[DFT (PBEsol)] CaYIrRh3 in No. 160: polycrystalline longitudinal sound velocity = 5.096 km/s, v_t (polycrystal) = 2.629 km/s, θ_D^el = 339.2 K
[DFT (r2SCAN)] Al2NP in No. 156, -0.8% (11-20) biaxial strain: (11-20) out-of-plane strain = 0.552 %
[r2SCAN+rVV10] Ta2Nb3Mn in R-3m: density of states N(E) averaged over approximately E_F ± 0.2 eV = 0.475 states/eV per atom
[DFT (r2SCAN)] ScRuCo2C in No. 123: E_form = -0.28 eV/atom
[hybrid DFT (HSE06)] BaRuIrGe2 in No. 119: elastic stiffness coefficient c33 = 78.35 GPa, elastic stiffness coefficient c44 = 57.66 GPa, ν (Hill average) = 0.181, polycrystalline longitudinal sound velocity = 4.116 km/s, v_t (polycrystal) = 2.569 km/s, θ_D^el = 306.6 K
[HISS] BaIn2SnO6 in No. 146: computed lowest direct bandgap = 3.711 eV
[DFT (PBEsol)] BaSrW2O8 in No. 82 (remark: doubtful): CBM effective mass = 1.94 mₑ
[DFT (PBEsol)] YRhAuCd in No. 47: frequency of the lowest Γ-point optical mode (negative values denote imaginary frequencies) = 57.14 cm⁻¹
[DFT (PBEsol)] HfNbSi2C4 in No. 156, -1.5% (0001) biaxial strain: volume = 12.3 Å3/atom
[HSE12s] TiTa2Mo3 in No. 35: volume = 16.4 Å3/atom
[optPBE-vdW] ScAgGa in No. 38: volume = 18.8 Å3/atom
[PET-OMAD-S (machine-learned potential)] AuSiAs in No. 160, uniaxial strain ε = -1.5% along [11-20]: strain energy E_s = 1.328 meV atom⁻¹, uniaxial stress (+ tensile, − compressive) = -1.261 GPa